DFT results

Fe2CrAl (F-43m, No. 216), (111) surface
functional: r2SCAN meta-GGA
surface energy: 2.36 J/m²

Y3MoO6 (Ia-3, No. 206)
functional: HSE06 hybrid DFT
calculated least direct gap: 2.80 eV
calculated band gap with spin-orbit coupling: 2.78 eV
density: 5.41 g/cm³
energy above competing phases: 86 meV/atom

Sr2Ti3O8 (C2/m, No. 12)
functional: AMSET without the carriers' screening of phonons (r2SCAN's bands fitted to HSE06's, with spin-orbit coupling)
share of polar phonons in the pure crystal's scattering of holes at 900 K: 96 %
ratio of the best axis's peak power factor with holes at 900 K by AMSET to the worst axis's at that doping: 1.7
peak power factor with holes at 900 K by AMSET along the best axis: 2.3 μW/(cm K²)
conductivity with 10¹⁹ holes per cm³ at 900 K by AMSET: 0.00 S/cm
mobility with 10¹⁹ holes per cm³ at 900 K by AMSET: 0.0 cm²/(V s)

Ba3Ga3NbSi2O14 (P321, No. 150)
functional: r2SCANh
calculated least direct gap: 5.12 eV
density: 5.06 g/cm³
energy above competing phases: -14 meV/atom